Simulation summary

VMoMn2Co12 (Imm2) by r²SCAN (remark: doubtful: the cells may be in different spin or electronic states, so their differences needn't come from the stated change) → excess enthalpy over a mechanical mixture of P$\bar{6}$m2 VMnCo$_{6}$ and P$\bar{6}$m2 MoMnCo$_{6}$ -81.30 meV/atom